{"formula": "trigonal RbTi2N3", "sg": "P-3m1", "xc": "QSGW with the vertex", "Eg (QSGW with vertex corrections) [eV]": 1.91, "lowest direct QP bandgap (QSGW incl. vertex correction) [eV]": 2.42}
{"formula": "cubic LiScSe2", "sg": "Fd-3m", "xc": "QSGW with the vertex", "Eg (QSGW with vertex corrections) [eV]": 2.41, "lowest direct QP bandgap (QSGW incl. vertex correction) [eV]": 2.41}
{"formula": "β-Mg3As2", "sg": "P-3m1", "xc": "QSGW with the vertex", "Eg (QSGW with vertex corrections) [eV]": 1.98, "lowest direct QP bandgap (QSGW incl. vertex correction) [eV]": 2.10, "expt.": "Mg3As2 (cubic, Ia-3): band gap = 2.6 eV"}